Simulation summary

crystal & space group & functional & lowest Γ-point phonon frequency excluding acoustic modes (imaginary reported as negative) [cm^-1] \\
\hline
Ba3GeO & Pm-3m & PBEsol & 20.73 \\